Calculated properties

* t-Te, substitutional Br impurity: r2SCAN+rVV10 Bader charge on Br for defect charge state q = +1 -0.47 e, Bader charge on Br for defect charge state q = 0 -0.47 e, Bader charge on Br for defect charge state q = -1 -0.48 e
* HF attack on cluster-modeled low-k organosilicate (SiF3-CH3) in water with Si-C bond rupture, plus 6 explicit H2O, etchant conc. 1 M, proceeding associatively: LC-ωPBE-D3(BJ)/SMD//B3LYP-D4 (remark: this method missed its lab check) Gibbs free energy change from the separated reactants to the product complex at 25 °C -72.2 kJ/mol
* MeSH adsorbed on amorphous SiO2 with 4.1 OH per nm², coverage 0.69 per nm², intact: r2SCAN+rVV10 (remark: one small patch, and a learned potential made the glass; the surface is metastable, as it has a lower form) surface preparation energy (distortion to the adsorption geometry) 0.11 eV, deformation energy of the adsorbate 0.00 eV, ΔE_int of the deformed adsorbate and slab -0.76 eV, Ec^nl contribution to E_ads -0.22 eV, ΔE_ZPE on adsorption 0.04 eV, maximum harmonic frequency of the adsorbate 3158 cm⁻¹
* SiH3 adsorbed on Si/Ti-terminated Ti5Si3(0001), surface cell area 1.44 nm²: rev-vdW-DF2 (remark: the surface itself rearranges) eΦ at an adsorbate coverage of 6.9 per nm² 4.65 eV, q_Bader per adsorbate (average, 6.9 nm⁻²) -0.39 e, eΦ at an adsorbate coverage of 8.3 per nm² 5.11 eV, q_Bader per adsorbate (average, 8.3 nm⁻²) -0.26 e
* SiH4 adsorbed on the CO-precovered Si-terminated CoSi2(111) surface (3.6 CO/nm²), surface cell area 1.12 nm²: r2SCAN+rVV10//rev-vdW-DF2 (remark: the same calculation in rev-vdW-DF2 missed its lab check on clean surfaces) E_ads (negative if bound) -0.27 eV, coverage-induced change in adsorption energy from the clean surface (positive if weaker) -0.07 eV
* a Si vacancy with added 4 H near the interface of nitrided SiO2 on 4H-SiC(11-20), 2.2 Å into the 4H-SiC from interface 1: hybrid DFT (HSE06) (remark: one site in one model; the defect moves or rebonds away from this site; includes a wider rearrangement of the stack; not checked against measurements) reaction energy ΔE for passivation with H2 molecules as the atom reservoir (ΔE < 0 if exothermic, EF at midgap in 4H-SiC) -6.59 eV
* gaseous Sn(SiH3), name: (silyl)tin: B2GP-PLYP-D3(BJ)//ωB97X-D3(BJ) (remark: not checked against measurements) vertical ionization potential 7.20 eV, adiabatic ionisation potential (AIP) 7.09 eV, electron affinity (vertical) 1.39 eV, adiabatic electron affinity 1.48 eV, anion vertical detachment energy 1.55 eV
* the gas-phase dissociation Zn(SH)2⁻ → Zn(SH)⁻ + SH: ωB97M-V//ωB97X-D3(BJ) (remark: not checked against measurements) reaction energy for dissociation at 0 K 2.49 eV
* pair of neutral Ne and Au atoms in vacuum, lowest-energy state found, μ > 0 for Au(δ+) polarity: scalar-relativistic r2SCAN net electric dipole at a pair distance of 2 Å -1.79 D, net electric dipole at a pair distance of 2.2 Å -1.27 D, net electric dipole at a pair distance of 2.4 Å -0.87 D, net electric dipole at a pair distance of 2.6 Å -0.57 D, net electric dipole at a pair distance of 2.8 Å -0.36 D
* fluorinated monoclinic ZrO2(-111), with 18.0 F per nm², reaction Zr* + NH3(g) → Zr(NH3)* at a top Zr atom (originally bonded to already come out onto the surface, 6.4 Å from its site, and has 6 F), in a rebuilt form of the surface, 1.33 nm² cell: RPBE//r2SCAN+rVV10 (remark: not checked against measurements; includes a rearrangement of the surface; the surface has many rebuilt forms, and lower ones may exist; the surface is metastable, as it has a lower form) reaction energy of the ligand's uptake 0.42 eV
* gas-phase reaction SnMe3(NiPr2) → SnMe3(NHiPr) + propene: ωB97M(2)//PBE0-D3(BJ) (remark: not checked against measurements) ΔH^‡(298 K), single step 252.3 kJ/mol
* gas-phase reaction BCl2(NEt2) → BHCl2 + EtN=CHMe: r2SCAN-D4//PBE0-D3(BJ) (remark: not checked against measurements) molar enthalpy of reaction, Δ_rH_m, at 298 K 210.7 kJ/mol
* Cu (space group Fm-3m), Ar on Cu's site at the 1/2⟨110⟩ edge dislocation, Burgers vector 1/2⟨110⟩, line along ⟨112⟩, glide plane (111), one defect per 8.7 Å of line: DFT-PBEsol nearest-neighbor distance of Ar at the dislocation core 2.58 Å, Löwdin charge on Ar at the dislocation core 0.18 e, separation between the most favourable binding site and the centre of the dislocation core 4.2 Å, excess Voronoi volume of the lowest-energy site, evaluated in the undecorated dislocation core 5.8 %
* a-InGaZnO (In:Ga:Zn = 3:1:1), O atom (of a hydroxyl; neighbours In at 2.14 Å (which has 4 O), In at 2.25 Å (6 O), In at 2.40 Å (6 O); H at 0.990 Å; 0.99 Å from the defect) at interstitial H (charge +1; as a hydroxyl; nearest metals In at 2.6 Å, In at 2.7 Å, In at 2.8 Å, Ga at 2.8 Å and In at 3.0 Å), 1 eV broadening, energies calibrated against the measured ZnO peak: r2SCAN with half a core hole (remark: such values missed their lab check; a learned potential made the glass) O K-edge XANES onset energy at σ = 0.25 Mb 533.21 eV, intensity-weighted mean energy of the O K-edge absorption (528–548 eV) 539.75 eV, energy position of peak 1 of 3 in the O K-edge X-ray absorption near-edge structure 535.0 eV, position of the 2nd of 3 oxygen K-edge absorption peaks 539.2 eV, position of the 3rd of 3 oxygen K-edge X-ray absorption peaks 540.7 eV
* F⁻ production by DEA to gas-phase PtF5 with PtF4 as the neutral fragment: PBE0-D3(BJ)//ωB97X-D3(BJ) (remark: not checked against measurements) thermodynamic threshold (T = 0 K) -1.94 eV
* gas-phase reaction Co(acac)(CO)2 → Co(acac)(CO) + CO, acac: acetylacetonato: ωB97M-V//PBE0-D3(BJ) (remark: this method missed its lab check; a ground state's spin is unsure) bond-breaking enthalpy at 298 K 74.1 kJ/mol, reaction Gibbs free energy at 298 K and 1 bar 32 kJ/mol, reaction Gibbs free energy at 500 K and 1 bar 2 kJ/mol, reaction Gibbs free energy at 700 K and 1 bar -27 kJ/mol
* vapor-phase HCl addition to RuOF4 producing Ru(OH)ClF4: ωB97X-D3(BJ) Hirshfeld partial charge on the Ru atom of the first reactant 1.00 e, length of the reacting H–Cl bond in the second reactant 1.28 Å, Mayer bond order of the reacting H-Cl bond in the second reactant 0.99
* substitutional Si at a top-layer Al site of the Al-terminated Al3Ti(110) surface: r2SCAN+rVV10 on rescaled rev-vdW-DF2 geometries (remark: the same calculation in rev-vdW-DF2 missed its lab check on pure metals) formation energy of substitutional Si on the Al site (referenced to the elemental solids) -0.32 eV, E_seg (vs. equivalent site 5.4 Å deep, negative when this site is preferred) -0.17 eV
* amorphous indium-zinc oxide (5:1 In:Zn), O atom (bonded to 3 In; 3.50 Å from the defect) at an O vacancy holding two H (charge +2; as one H on metal and a hydroxyl; the missing O was bonded to 3 In; nearest metals In at 2.1 Å, In at 2.1 Å, In at 2.3 Å, In at 3.4 Å and In at 3.6 Å): DFT (r2SCAN) (remark: not checked against measurements; a learned potential made the glass; includes a lasting rearrangement of the glass; without the cell's charged background, about 0.2 eV higher per unit of positive charge; with the core hole its sign may differ) initial-state O 1s core-level binding energy shift relative to the O average in the defect-free film -0.60 eV, initial-state O 1s core-level binding energy shift relative to the same atom in the defect-free structure -0.12 eV
* monoclinic HfO2 (space group P2_1/c, monoclinic), W at an interstitial site, defect charge +1, electron spin 1/2, point symmetry ~C1: hybrid DFT (HSE06) total spin population on the Hf atoms 0.07 electrons, total spin population on the O atoms 0.23 electrons, total spin population on the W atoms 0.69 electrons
* Si(111) terminated with one Br per outermost Si atom, etch step (*Si)2SiBr2 + HBr(g) → (*Si)SiBr3 + *SiH (HBr breaking the Si-Si back bond; once the site has reacted with 1 HBr), 1.15 nm² surface cell: HSE06-D3(BJ)//r2SCAN+rVV10 (remark: not checked against measurements; includes the strain of a crowded layer; other bonds change too) reaction energy ΔEr from the isolated reactants to the product -1.37 eV
* bare InP(001)(2×4) mixed-dimer surface, reaction GaCl3(g) → GaCl2* + Cl* (dissociative adsorption; GaCl2 goes to the P atom and Cl to the In atom) at the two atoms of one dimer (bare In and bare P), 2.77 nm² surface cell: transition-state theory on rev-vdW-DF2//r2SCAN+rVV10 (remark: r2SCAN+rVV10 missed its lab check on barriers; the saddle may be that of another motion) log10[k(400 °C)/s⁻¹], starting from the adsorbed state 10.5, log10[k(550 °C)/s⁻¹], starting from the adsorbed state 11.0, log10[k(700 °C)/s⁻¹], starting from the adsorbed state 11.3
* the gas-phase ion-pair formation e⁻ + MgCl(OiPr) → Mg(OiPr)⁺ (rearranged) + Cl⁻ + e⁻: PBE0-D3(BJ)//ωB97X-D3(BJ) (remark: not checked against measurements) thermodynamic threshold (T = 0 K) 8.30 eV
* polar Pca2₁ ZrO2 containing Dy on 6.25% of cation sites together with compensating O-site vacancies on 1.56% of O sites, σ = 0, single SQS configuration, Zr30Dy2O63: DFT (r2SCAN) (remark: not checked against measurements) a-axis length 5.298 Å, unit-cell edge b 5.089 Å, c 5.126 Å
* gas-phase reaction SeH2 + H2O → SeH(OH) + H2: ωB97M(2)//PBE0-D3(BJ) (remark: not checked against measurements) molar enthalpy of reaction, Δ_rH_m, at 298 K 128.4 kJ/mol
* single Ge_Si defect 0.5 Å beneath the Si-terminated t-MoSi2(112) surface: BEEF-vdW on rescaled rev-vdW-DF2 geometries (remark: the same calculation in rev-vdW-DF2 missed its lab check on pure metals) formation energy of substitutional Ge on the Si site (referenced to the elemental solids) 0.05 eV, E_seg (vs. equivalent site 4.4 Å deep, negative when this site is preferred) -0.64 eV
* β-Si3N4 (space group P63/m), Hf on Si's site: hybrid DFT (HSE06) free-to-bound emission linewidth at 300 K (hole capture in charge state -1) 0.74 eV
* gas-phase dissociative electron attachment e⁻ + HiPr-amd → (CH3)2CHNHC(CH3)NC(CH3)2 + H⁻, parent molecule: N,N'-diisopropylacetamidine: r2SCAN-D4//ωB97X-D3(BJ) (remark: not checked against measurements) thermodynamic threshold (T = 0 K) 2.73 eV
* process RuO2Cl2(g) + e⁻ → RuO2Cl(g) + Cl⁺(g) + 2e⁻: CCSD(T)//ωB97X-D3(BJ) (remark: not checked against measurements; some of this molecule's thresholds have a large triples correction) thermodynamic threshold (T = 0 K) 15.20 eV
* gas-phase reaction GaHMe2 → GaMe2 + H: ωB97M(2)//PBE0-D3(BJ) (remark: not checked against measurements) bond-breaking enthalpy at 298 K 339.1 kJ/mol
* Sn-doped rutile TiO2 (1 Sn replacing Ti in 16 formula units), stress-free, space group Fmmm, the ideal rutile cell's axes a ≤ b: PBEsol on r2SCAN+rVV10 geometries (remark: not checked against measurements) average titanium Born charge along a 6.18 e, avg. Ti Born effective charge (BEC, bb component) 6.18 e, average dynamical effective charge of titanium in the c direction 7.53 e, average tin Born charge along a 4.93 e, avg. Sn Born effective charge (BEC, bb component) 4.93 e, average dynamical effective charge of tin in the c direction 5.12 e
* the gas-phase reaction AlBr3 → AlBr2 + Br: a collision-limit estimate on ωB97M-V//PBE0-D3(BJ) (remark: not checked against measurements) log10 of an upper bound on the high-pressure rate constant in s⁻¹ at 200 °C -27.3, log10 of an upper bound on the high-pressure rate constant in s⁻¹ at 300 °C -19.6, log10 of an upper bound on the high-pressure rate constant in s⁻¹ at 400 °C -14.1